When *CCHCH2CHCCH2CH2CO + *O → *CCHCH2CHCCHCH2CO + *OH on Ir(111) is calculated with harmonic transition-state theory on RPBE//rev-vdW-DF2, the log10 of the forward rate constant in s⁻¹ (200 °C, per site at unit coverages) is -0.5, the log10 of the forward rate constant in s⁻¹ (300 °C, per site at unit coverages) is 1.9, the log10 of the forward rate constant in s⁻¹ (400 °C, per site at unit coverages) is 3.6 and the log10 of the backward rate constant in s⁻¹ (300 °C, per site at unit coverages) is 3.5.
When the reaction Al(CH3CH(CH2)CH3)(CH2CHCH2)* → Al(CH3CH(CH2)CH3)* + CH2CHCH2* on Al/Ni-terminated NiAl(110) is calculated with harmonic transition-state theory on RPBE//rev-vdW-DF2 (remark: no saddle was found on the path), the log10 of the forward rate constant in s⁻¹ (200 °C) is 8.7, the log10 of the forward rate constant in s⁻¹ (300 °C) is 9.5, the log10 of the forward rate constant in s⁻¹ (400 °C) is 10.0 and the log10 of the backward rate constant in s⁻¹ (300 °C, per site at unit coverages) is 9.6.
When the reaction Rh(Me-amd)* + H* → Rh* + HMe-amd* on Rh(111) (HMe-amd: N,N'-dimethylacetamidine, Me-amd: N,N'-dimethylacetamidinate) is calculated with harmonic transition-state theory on optB88-vdW//rev-vdW-DF2 (remark: the same calculation in rev-vdW-DF2 missed its lab check on barriers; the saddle is only one stage's, and another may be higher; DFT didn't follow the whole path), the log10 of the forward rate constant in s⁻¹ (200 °C, per site at unit coverages) is 7.2, the log10 of the forward rate constant in s⁻¹ (300 °C, per site at unit coverages) is 8.4, the log10 of the forward rate constant in s⁻¹ (400 °C, per site at unit coverages) is 9.2 and the log10 of the backward rate constant in s⁻¹ (300 °C, per site at unit coverages) is 11.4.
We ran harmonic transition-state theory on rev-vdW-DF2 on *CCC → *C2 + *C on RhSi(011) (MnP type, Si-terminated, cell axes b < a < c) (remark: this method missed its lab check on barriers) and found that its log10 of the forward rate constant in s⁻¹ (200 °C) is -10.6, its log10 of the forward rate constant in s⁻¹ (300 °C) is -6.4, its log10 of the forward rate constant in s⁻¹ (400 °C) is -3.5 and its log10 of the backward rate constant in s⁻¹ (300 °C, per site at unit coverages) is 1.4.
We ran harmonic transition-state theory on optB88-vdW//rev-vdW-DF2 on decomposition of adsorbed CCHCHCCHCC to adsorbed CHCCHCC and adsorbed CHC on the Mo(110) surface (remark: the same calculation in rev-vdW-DF2 missed its lab check on barriers) and found that its log10 of the forward rate constant in s⁻¹ (200 °C) is 2.5, its log10 of the forward rate constant in s⁻¹ (300 °C) is 4.4, its log10 of the forward rate constant in s⁻¹ (400 °C) is 5.7 and its log10 of the backward rate constant in s⁻¹ (300 °C, per site at unit coverages) is -1.7.
We ran harmonic transition-state theory on optB88-vdW//rev-vdW-DF2 on Al(CH3)Cl(ads) → AlCl(ads) + CH3(ads) on mixed-terminated (Al/Ir) IrAl(110) (remark: the same calculation in rev-vdW-DF2 missed its lab check on barriers; no saddle was found on the path) and found that its log10 of the forward rate constant in s⁻¹ (200 °C) is 7.3, its log10 of the forward rate constant in s⁻¹ (300 °C) is 8.2, its log10 of the forward rate constant in s⁻¹ (400 °C) is 8.9 and its log10 of the backward rate constant in s⁻¹ (300 °C, per site at unit coverages) is 7.8.
We ran harmonic transition-state theory on RPBE//rev-vdW-DF2 on the reaction COOH* → COH* + O* on Cu(111) (remark: probably too high; only an estimate, as no saddle converged) and found that its log10 of the forward rate constant in s⁻¹ (200 °C) is -10.0, its log10 of the forward rate constant in s⁻¹ (300 °C) is -5.8, its log10 of the forward rate constant in s⁻¹ (400 °C) is -2.9 and its log10 of the backward rate constant in s⁻¹ (300 °C, per site at unit coverages) is 8.0.
We ran harmonic transition-state theory on optB88-vdW//rev-vdW-DF2 on the Langmuir–Hinshelwood step Ti(CH3)Cl3* + H* → Ti(CH3)Cl2* + HCl* on the Al-terminated (110) face of γ-TiAl (remark: the same calculation in rev-vdW-DF2 missed its lab check on barriers) and found that its log10 of the forward rate constant in s⁻¹ (200 °C, per site at unit coverages) is -9.1, its log10 of the forward rate constant in s⁻¹ (300 °C, per site at unit coverages) is -4.9, its log10 of the forward rate constant in s⁻¹ (400 °C, per site at unit coverages) is -2.0 and its log10 of the backward rate constant in s⁻¹ (300 °C, per site at unit coverages) is 11.7.
When the reaction Ru(OH)* → RuO* + H* on Ru/Si-terminated CsCl-type RuSi(110) is calculated with harmonic transition-state theory on r2SCAN+rVV10//rev-vdW-DF2 (remark: the same calculation in rev-vdW-DF2 missed its lab check on barriers), the log10 of the forward rate constant in s⁻¹ (200 °C) is -3.2, the log10 of the forward rate constant in s⁻¹ (300 °C) is -0.5, the log10 of the forward rate constant in s⁻¹ (400 °C) is 1.3 and the log10 of the backward rate constant in s⁻¹ (300 °C, per site at unit coverages) is 4.6.
When splitting of chemisorbed CH3CHCH into adsorbed CH3CHC and a hydrogen adatom on Al-terminated θ-CuAl2(001) is calculated with harmonic transition-state theory on rev-vdW-DF2 (remark: this method missed its lab check on barriers), the log10 of the forward rate constant in s⁻¹ (200 °C) is 2.6, the log10 of the forward rate constant in s⁻¹ (300 °C) is 4.5, the log10 of the forward rate constant in s⁻¹ (400 °C) is 5.9 and the log10 of the backward rate constant in s⁻¹ (300 °C, per site at unit coverages) is 9.4.
When Si3H8* + F* → SiH3SiH2SiH2* + HF* on the Si-terminated IrSi(011) surface (b < a < c) is calculated with harmonic transition-state theory on rev-vdW-DF2 (remark: this method missed its lab check on barriers), the log10 of the forward rate constant in s⁻¹ (200 °C, per site at unit coverages) is -3.6, the log10 of the forward rate constant in s⁻¹ (300 °C, per site at unit coverages) is -0.8 and the log10 of the forward rate constant in s⁻¹ (400 °C, per site at unit coverages) is 1.1.
We ran harmonic transition-state theory on r2SCAN+rVV10//rev-vdW-DF2 on the surface reaction CH3C(CH2)CC(CH2)CH3_ads → CH3C(CH)CC(CH2)CH3_ads + H_ads on single-crystal Ru(10-11) (remark: the same calculation in rev-vdW-DF2 missed its lab check on barriers) and found that its log10 of the forward rate constant in s⁻¹ (200 °C) is 11.6, its log10 of the forward rate constant in s⁻¹ (300 °C) is 11.9, its log10 of the forward rate constant in s⁻¹ (400 °C) is 12.1 and its log10 of the backward rate constant in s⁻¹ (300 °C, per site at unit coverages) is 5.5.